Calculated properties

When a shorted capacitor of polar (Pca21) Hf0.5Zr0.5O2 (001) between Mo(110) electrodes (8 cation planes thick, ordered alloy, bcc Mo strained to fit the film, abrupt single-domain model, polarization counted from cubic fluorite, with Mg in place of all the outermost cations and 1 O removed for each outermost cation at its top interface, at the bottom electrode) is calculated with PBEsol with a finer k-mesh on r²SCAN+rVV10 geometries (remark: the same calculation in r2SCAN+rVV10 missed its lab check; includes any change in the interface's bonding), the ΔΦ_B for electrons (P away from electrode − P toward electrode) is 0.30 eV.
We ran DD-r²SCAN on Al on Si's site next to Si on C's site in 4H-SiC (P63mc) (on the quasi-cubic site of C and the quasi-cubic site of Si, net spin 0 μB at charge +1 and 1 μB at charge 0) (remark: such barriers missed their lab check, and real ones can be far lower) and found that its height of the crossing point above the initial-state minimum in the configuration coordinate diagram, hole capture at q = 0 is 0.09 eV and its hole capture barrier from Marcus theory (initial charge state 0) is 0.05 eV.
We ran HISS on the chlorine-on-oxygen substitutional defect in amorphous indium-gallium-zinc oxide (In:Ga:Zn molar ratio of 5:1:3) (at an O site originally bonded to Zn at 1.99 Å, In at 2.05 Å, In at 2.09 Å, Fermi level at the conduction band minimum, against ½Cl2 and ½O2) (remark: a learned potential made the glass; not checked against measurements; one site in one model; includes a lasting rearrangement of the glass) and found that its defect formation energy, q = +1 is 1.01 eV.
We ran HSE06 on r²SCAN geometries on an O atom (bonded to 4 Zn at 1.95 to 1.97 Å) in amorphous Ga-Zn oxide (Ga:Zn = 1:5) (defect-free, quenched sample 7) (remark: such values missed their lab check; a learned potential made the glass) and found that its ¹⁷O C_Q is 1.16 MHz.
When a C atom (in a molecule with no bond to the surface; bonded to H and 2 C; one of 5 alike) of intact adsorbed aniline on hydroxylated α-Al2O3(0001), with 15.3 bridging OH per nm² (coverage 0.73 per nm²) is calculated with r²SCAN ΔSCF on r²SCAN+rVV10 geometries (remark: not checked against measurements), the C 1s core-level shift (CLS) vs. C bonded to H and 2 C in gas-phase aniline, averaged over 5 such atoms is -0.54 eV, the initial-state part of the C 1s shift (relative to C bonded to H and 2 C in gaseous aniline, a mean over 5 such atoms) is 0.29 eV and the final-state (screening) part of the C 1s shift (relative to C bonded to H and 2 C in gaseous aniline, a mean over 5 such atoms) is -0.83 eV.
When Zn on Ga's site next to a vacancy of Sb in zinc-blende GaSb (F-43m) (in its lowest form at each charge) is calculated with hybrid DFT (HSE06) (remark: not checked against measurements), the relaxation volume at charge +2, Fermi level at the top of the valence band is 27.8 Å³, the V_rel (q = +2, E_F = CBM) is 76.8 Å³, the dΔE_f/dε for (001) in-plane biaxial strain (positive in tension), q = +2, ε_F = 0 at the VBM is -108 meV/%, the lowest slope of formation energy vs. tensile strain among defect orientations, uniaxial stress along [110], charge +2, Fermi level at the valence band maximum is -61 meV/% and the formation energy change per unit tensile strain under [110] uniaxial stress, highest value over orientations, q = +2, E_F at the valence band maximum is -43 meV/%.
When an O atom (bonded to 1 In, 2 Ga and 1 Zn; to 1 In, 1 Ga and 1 Zn without the defect; 2.89 Å from the defect) at an O vacancy holding one H (charge -1; as H on metal; the missing O was bonded to 1 In, 1 Ga and 2 Zn; nearest metals Zn at 1.9 Å, Zn at 2.0 Å, Ga at 2.2 Å, In at 2.2 Å and Ga at 3.4 Å) in amorphous In-Ga-Zn oxide (In:Ga:Zn = 1:4:1) is calculated with HSE06 on r²SCAN geometries (remark: such values missed their lab check; a learned potential made the glass; metals trap two of the electrons, and in HSE06 such forms are almost never as stable as charge +1; includes a lasting rearrangement of the glass), the ¹⁷O C_Q is 3.11 MHz.
We ran one-shot HSE06 on r²SCAN+rVV10 orbitals and geometries on a free-standing (0001) film of 8 cation layers cut from hexagonal (P-3m1) La2O3 (indexed on a 3.9 × 3.9 × 6.1 Å cell, bare) (remark: not checked against measurements; the k-mesh can miss a band edge) and found that its EA (bulk band edge, mean of both faces) is 0.89 eV.
When Cr on the Al site in yttrium aluminum garnet (Al5O12Y3) (on the 16a site with 6 O neighbours at a mean 1.92 Å) is calculated with hybrid DFT (HSE06) (remark: less sure for a partly filled d or f shell; a charge may not be stable; the host's gap may be too narrow; this method missed its lab check), the (+2/+1) defect level above the top of the valence band is 0.20 eV and the (+2/+1) defect level below the bottom of the conduction band is 6.09 eV.
When Cl diffusion along the coincidence interface of W(001) with TiN(001) (matched at 8:9 surface cells, rotated by 45°, TiN strained by -0.2% and -0.2%) is calculated with DFT (r2SCAN) (remark: this method missed its lab check; an idealized interface), the energy barrier for migration along [010] of the pair formed by Cl on a W site and a W vacancy is 3.19 eV, the energy barrier for migration along [-100] of the pair formed by Cl on a W site and a W vacancy is 3.19 eV and the barrier to chlorine migration by an interstitial or interstitialcy mechanism along [010] is 2.89 eV.
We ran DFT (r2SCAN) on Ga diffusion along the Σ5 (210)[001] symmetric tilt grain boundary in fcc Rh (remark: this method missed its lab check) and found that its E_seg relative to the most stable bulk Rh site (negative = bound) is -0.46 eV.
When SiHCl3 adsorbed on the Si-terminated Mo3Si(110) surface precovered with 8.9 Si atoms/nm² (1.35 nm² cell) is calculated with RPBE//rev-vdW-DF2 (remark: the same calculation in rev-vdW-DF2 missed its lab check on clean surfaces; it binds differently on the clean surface), the weakening of adsorption relative to the clean surface (positive if weaker) is 0.04 eV.
When the reaction ZrF* + H* → Zr* + HF* on Si-terminated ZrSi2(021) (axes c < a < b) is calculated with harmonic transition-state theory on optB88-vdW//rev-vdW-DF2 (remark: the same calculation in rev-vdW-DF2 missed its lab check on barriers; the saddle is only one stage's, and another may be higher; DFT didn't follow the whole path), the log10 of the forward rate constant in s⁻¹ at 200 °C, per site at unit coverages is -15.7, the log10 of the forward rate constant in s⁻¹ at 300 °C, per site at unit coverages is -10.6, the log10 of the forward rate constant in s⁻¹ at 400 °C, per site at unit coverages is -7.0 and the log10 of the reverse rate coefficient in s⁻¹ per surface site at 300 °C, for unit coverages of the reacting species is 12.2.
We ran PBEsol on r²SCAN+rVV10 geometries on a shorted FeCAP made of (001)-oriented Pca21 ZrO2 and W(110) electrodes (8 cation planes thick, bcc W strained to fit the film, abrupt single-domain model, polarization counted from cubic fluorite, with 1/2 N added for each outermost cation at its top interface) (remark: not checked against measurements) and found that its change in mean electron barrier of both interfaces on polarization reversal (P_up − P_down) is -0.16 eV and its ΔE (P_up state minus P_down state) is 0.03 J/m2.
When initially bare MgO(100) after substitution of 0.7 O/nm² by S (1.41 nm² cell) is calculated with r²SCAN+rVV10, the initial-state mean Bader charge of the surface magnesium atoms that go on to bond 1 added S is 1.74 e, the ⟨q_Bader⟩ after modification, surface Mg coordinated by 1 added S is 1.73 e, the average initial length of the Mg–O back bonds left unbroken by the modification, for surface Mg atoms that bond to 1 added S is 2.094 Å and the mean interatomic distance along intact Mg–O back bonds in the modified surface, for surface Mg binding 1 added S is 2.104 Å.
We ran BEEF-vdW on rev-vdW-DF2 geometries on an ordered monolayer of the carboxylic acid C12H22O2 (R-COOH → RCOO* + ½ H2, R = undec-10-enyl) on bare NiAl(110) surface (remark: this kind of calculation missed its lab check) and found that its most favorable packing density by energy per molecule (3.46 or 4.33) is 4.33 molecules/nm².
We ran hybrid DFT (HSE06) on an O vacancy with added 2 F near the interface of orthorhombic Hf0.5Zr0.5O2(100) on amorphous SiO2 (5.7 Å into the amorphous SiO2 from interface 1) (remark: one site in one model; shallow levels aren't counted) and found that its stable charge across the gap of orthorhombic Hf0.5Zr0.5O2 is 0.00 e.
When an O atom (bonded to 3 In; 3.54 Å from the defect) at interstitial H (charge +1; as a hydroxyl; nearest metals In at 2.5 Å, Zn at 2.5 Å, In at 2.6 Å, In at 2.8 Å and In at 3.0 Å) in amorphous In-Ga-Zn oxide (In:Ga:Zn = 4:1:1) is calculated with DFT (r2SCAN) (remark: not checked against measurements; a learned potential made the glass; without the cell's charged background, about 0.2 eV higher per unit of positive charge; with the core hole its sign may differ), the initial-state ΔBE(O 1s) vs. the O mean in the defect-free film is -0.61 eV and the O 1s binding energy shift without final-state effects, relative to the same atom in the absence of the defect is 0.08 eV.
We ran hybrid DFT (HSE06) on C on Si's site next to interstitial Na in alpha-quartz SiO2 (P3221) (charge 0, spin 1/2, about C1 symmetry, nucleus: Si with 4 O at 1.60 to 1.65 Å, 2.69 Å from the atom with the most spin) (remark: the isotropic part lacks core polarization) and found that its smallest-magnitude principal value of the ²⁹Si hyperfine tensor is -14.5 MHz, its ²⁹Si principal hyperfine coupling constant (intermediate in magnitude) is -14.6 MHz and its ²⁹Si principal hyperfine coupling constant of largest magnitude is -20.1 MHz.
When the recoil ejection of O from the surface of p(2×1)-O/W(110) with O at 0.5 ML in 3-fold hollow sites (kick 25° from the outward normal at a random open azimuth to the O atom, which has 3 O-W bonds to the surface and is outermost, 1.13 nm² cell at 0 K) is calculated with r²SCAN molecular dynamics (remark: not checked against measurements), the estimated outward translational energy of the desorbed O atom after a recoil of 8.207 eV is 0.19 eV, the estimated outward translational energy of the desorbed O atom after a recoil of 8.779 eV is 0.62 eV and the estimated outward translational energy of the desorbed O atom after a recoil of 11.75 eV is 3.02 eV.
When an O atom (neighbours Ga at 1.85 Å (which has 4 O), Ga at 1.86 Å (4 O), Ga at 1.96 Å (5 O); 3.0 Å from the defect) at an O vacancy (charge +2; the missing O was bonded to 3 Ga; nearest metals Ga at 2.2 Å, Ga at 2.6 Å, Ga at 2.6 Å, Ga at 3.1 Å and Ga at 3.2 Å) in In-Ga-O in the amorphous phase (In:Ga at. ratio 1:2) (1 eV broadening, energy scale calibrated to ZnO's measured peak) is calculated with LAK with a full core hole on r²SCAN geometries (remark: not checked against measurements; a learned potential made the glass; includes a lasting rearrangement of the glass), the σ_peak (O K-edge absorption, 1st of 2 peaks) is 1.18 Mb and the O K-edge XAS intensity at the top of peak 2 of 2 (as a cross section) is 0.54 Mb.
When the C-H pair (C off-centre on a vacant Ni site and interstitial H) in NiSi (Pnma) (MnP type structure, 96-site supercell) is calculated with PBEsol on rescaled r²SCAN geometries (remark: not checked against measurements; may include binding to the vacancy beside C; the interaction reaches far, so further shells and periodic images may matter), the binding energy E_b in the most energetically favorable arrangement identified (positive values indicate attraction) is 0.869 eV.
We ran r²SCAN+rVV10 on rev-vdW-DF2 geometries on an ordered monolayer of the alcohol C12H26O (R-OH → RO* + H*, R = dodecyl, H* on a surface anion) on ZrO2(001) (monoclinic, clean surface) (3.73 molecules per nm², 1 per cell) (remark: this kind of calculation missed its lab check; such changes were mostly too negative; the surface may rebuild to a lower form) and found that its change in work function after coating, taken as the vacuum-level step with band bending neglected is -1.14 eV.
When out-diffusion of H at the ferromagnetically ordered Ni(111) surface (the most weakly bound atom of an adsorbed layer of 14.7 H atoms/nm² (7 per cell), with the others left on the surface, from its most stable site 2.15 to 4.3 Å deep to that up to 2.15 Å deep) is calculated with rev-vdW-DF2 (remark: not checked against measurements), the ZPE-uncorrected overall barrier is 0.43 eV, the ZPE correction to the activation energy is 0.06 eV and the rate prefactor ν at 300 °C is 8.1e+12 s⁻¹.